DFT results

r²SCAN+rVV10 run on bare Pt(111), dimethylbis(methylcyclopentadienyl)hafnium adsorbed, 1.07 nm² cell (remark: a lower, reacted state exists; its electronic state is in doubt) finished: shortest adsorbate–surface Hf–Pt distance (Hf of the adsorbate, Pt of the surface) = 2.84 angstrom, shortest adsorbate–surface C–Pt distance (C of the adsorbate, Pt of the surface) = 2.09 angstrom, largest Hf-C bond stretch on adsorption = 17 %, Bader net charge of the adsorbate = 0.81 e